Crystal  Space group  System  Method  Remark  Result
Sc4AgCu  P4/mmm  (110) surface, 6.9 Å film  PET-OMat-S (machine-learned potential)  -  surface energy σ 0.96 J/m^2
Hf$_2$TiGeO$_8$  Cmmm, no. 65  Ge-site In (InGe), site fraction 1/4  HSE  doubtful: a missing or small moment may come from starting with too little spin, or none  calculated largest energy gap near the Fermi level 3.217 eV; calculated energy gap between occupied and unoccupied states 0.000 eV
SrPb$_3$Cu$_2$O$_6$  C2, no. 5  -  r²SCAN  -  average distance d$_{avg}$ from Sr to the 7 nearest atoms 2.613 Å; average distance d$_{avg}$ from Pb to the 7 nearest atoms 2.630 Å
ZnMnAsO  P4/nmm, no. 129  neutral As vacancy (VAs), supercell size: 32 atoms  WC  doubtful  total spin magnetic moment of the cell 0.059 Bohr magnetons